Simulation summary

formula, space group, system, functional, remark, result
O-site N in amorphous In-Ga mixed oxide ([In]:[Ga] = 3:1), -, O site originally coordinated by two Ga at 1.93 and 1.93 Å and one In at 2.13 Å, DD-PBE0, "a learned potential made the glass; not checked against measurements, and a related check on crystals missed; a single hole may be bound too weakly; one site in one model", (+/0) thermodynamic transition level below the conduction band edge 0.42 eV; (0/-) thermodynamic transition level below the conduction band edge 0.95 eV; (+/0) thermodynamic transition level above the valence band edge 2.59 eV; (0/-) thermodynamic transition level above the valence band edge 2.05 eV
(110) facet of CuCl, -, "vacancy left by removing a top Cu atom (originally bonded to 3 Cl) and 1 Cl, lateral cell area of 1.60 nm²", RPBE//r²SCAN+rVV10, "not checked against measurements; the whole slab distorted, so it may not be the real surface", change in energy once the other metal atoms can change sites -0.08 eV
pristine Ru(0001), -, "ordered monolayer of the thiol C11H25NS (R-SH → RS* + ½ H2, R = 11-aminoundecyl), molecular coverage 3.97 nm⁻², 1 per periodic cell", optB88-vdW on rev-vdW-DF2 geometries, not checked against measurements, reaction energy per molecule relative to the uncoated surface and gas-phase molecules (negative = favorable) -3.41 eV
an O vacancy with added H near the interface of amorphous Al2O3 on amorphous InGa3Zn2O8, -, 1.1 Å into the amorphous InGa3Zn2O8 from interface 1, hybrid DFT (HSE06), one site in one model; the passivant doesn't stay bonded at the defect, "net spin polarization N↑ − N↓ in charge state +3 0.00 μB; distance from the H atom to its nearest bonded neighbor, O, in the +3 charge state 0.980 angstrom; Q(H) from IAO analysis, charge state +3 0.37 e"
the reaction Al(dmap)(CH3)* → Al(CH3)* + dmap* on Cu(111), -, dmap: 1-dimethylamino-2-propoxide, optB88-vdW//rev-vdW-DF2, the same calculation in rev-vdW-DF2 missed its lab check; the saddle has no imaginary mode on a rigid slab; DFT didn't follow the whole path, "forward barrier E_a,fwd, referenced to the adsorbed reactant 1.57 eV"
elementary step N(CH3)2* + * → CH3NCH2* + H* on NiSi2(111) with Si termination, -, -, RPBE//rev-vdW-DF2, not checked against measurements, "reaction energy E_rxn, non-interacting separate adsorbates 0.62 eV"
amorphous In2O3, -, "O atom (neighbours In at 2.13 Å (which has 6 O), In at 2.15 Å (5 O), In at 2.18 Å (6 O), In at 2.43 Å (5 O); 3.04 Å from the defect) at an O vacancy (charge +2; the missing O was bonded to 3 In; nearest metals In at 2.1 Å, In at 2.5 Å, In at 3.3 Å, In at 3.4 Å and In at 3.5 Å)", DFT (r2SCAN), "not checked against measurements; a learned potential made the glass; includes a lasting rearrangement of the glass; without the cell's charged background, about 0.2 eV higher per unit of positive charge; with the core hole its sign may differ", "O 1s binding energy shift in the initial-state approximation, relative to the O mean in the pristine film 0.53 eV; ΔE_B(O 1s, initial state) with respect to the same site in the defect-free cell 0.71 eV"
MgIr2 intermetallic, "P6_3/mmc, No. 194", r2SCAN-optimized geometry, LAK + Boltzmann transport with a constant mean free path, not checked against measurements, "transverse ordinary magnetoresistance Δρ/ρ_0 (three-axis mean, B × mean free path = 100 T·nm) 2.6 %; transverse ordinary magnetoresistance Δρ/ρ_0 (three-axis mean, B × mean free path = 1000 T·nm) 44 %; ordinary (orbital) longitudinal magnetoresistance averaged over three axes at a field–mean-free-path product of 100 T nm 1.1 %; ordinary (orbital) longitudinal magnetoresistance averaged over three axes at a field–mean-free-path product of 1000 T nm 15 %"